DFT results

crystal  case  functional  calculated bandgap [eV]
Zr2HfSnTe8  two-dimensional (2D) nanosheet, +1.6% biaxial strain in its plane  GGA-PBE  0.00